Computed values

Task: estimate the HSE06 result for orthorhombic Ga2Se3 (space group Imm2).
Answer: theoretical least direct gap 1.72 eV
In experiments on Ga2Se3 (α, sphalerite, F-43m), the smallest direct gap is 2.1 eV.

Task: estimate the HSE06 result for CoF3 (space group C2/c).
Answer: theoretical least direct gap 4.13 eV and density 3.70 g/cm³
In the lab, CoF3 (phase not stated) shows a density of 3.88 g/cm³ (hexagonal crystals).

Q: What does PBE give for titanite (TiCaSiO5) (space group C2/c, No. 15)?
A: The theoretical least direct gap is 3.09 eV.

Task: estimate the r2SCAN result for Mn3CdS4 (space group I-42m, No. 121).
Answer: theoretical least direct gap 2.26 eV

Q: What does HSE06 give for Ni2In-type SrH2?
A: The theoretical least direct gap is 3.97 eV.

Q: What does HSE06+D3 give for BeGeF4 (space group R3, No. 146)?
A: The theoretical least direct gap is 6.70 eV and the density is 3.04 g/cm³.

Q: What does HSE06 give for AgAsSe2 (space group P21/c, No. 14)?
A: The theoretical least direct gap is 0.82 eV.
Experiment gives AgAsSe2 (rocksalt (B1), Fm-3m) a band gap of 0.9 eV.

Q: What does HSE06 give for WO3 (space group Pnma, No. 62)?
A: The theoretical least direct gap is 3.60 eV.
As measured, WO3 (P21/c) has a smallest direct gap of 3.5 eV (direct optical gap, photoelectrochemical).

Task: estimate the HSE06 result for ZnSi4P4Br2 (space group Pm, No. 6).
Answer: theoretical least direct gap 0.88 eV

Q: What does r²SCAN+rVV10 give for Li2CdCl4 (space group P21/m)?
A: The theoretical least direct gap is 4.72 eV.

Task: estimate the HSE06 result for antifluorite Mg2Ge (space group Fm-3m, No. 225).
Answer: theoretical least direct gap 1.75 eV
Experimentally, it has a smallest direct gap of 1.64 eV (antifluorite, E0 transition at k = 0, tentative assignment, electroreflectance).

Task: estimate the HSE06 result for PdGa2Br8 (space group C2/m).
Answer: theoretical least direct gap 2.77 eV

Q: What does r2SCAN give for Gd2Ba2O5 (space group R-3m, No. 166)?
A: The theoretical least direct gap is 3.03 eV.

Task: estimate the HSE06 result for AlIn2NaF6 (space group Fm-3m, No. 225).
Answer: theoretical least direct gap 4.13 eV

Q: What does HSE06 give for SnIn2Br6 (space group R3, No. 146)?
A: The theoretical least direct gap is 3.22 eV and the theoretical band gap with spin-orbit coupling is 2.67 eV.

Task: estimate the HSE06 result for TaLiS3 (space group Cmcm, No. 63).
Answer: theoretical least direct gap 0.62 eV

Task: estimate the HSE06 result for GaNaSi2N4 (space group Pc, No. 7).
Answer: theoretical least direct gap 4.29 eV

Task: estimate the r²SCAN+rVV10 result for AlH3TeO6 (space group P63).
Answer: theoretical least direct gap 4.02 eV

Task: estimate the HSE06 result for AlOBr (space group Pmmn, No. 59).
Answer: theoretical least direct gap 5.79 eV

Task: estimate the HSE06 result for BaCs2Ge4 (space group I-42m, No. 121).
Answer: theoretical least direct gap 0.85 eV

Task: estimate the r2SCAN result for Cs2TiW3O12 (space group R-3m).
Answer: theoretical least direct gap 3.00 eV

Q: What does HSE06 give for InBiCsF7 (space group Amm2, No. 38)?
A: The theoretical least direct gap is 5.77 eV, the density is 5.46 g/cm³ and the energy above competing phases is 15 meV/atom.

Q: What does HSE06 give for Ba3SrNb2O9 (space group P-3m1)?
A: The theoretical least direct gap is 4.51 eV.

Q: What does PBE give for NaBiF6 (space group R-3)?
A: The theoretical least direct gap is 2.97 eV.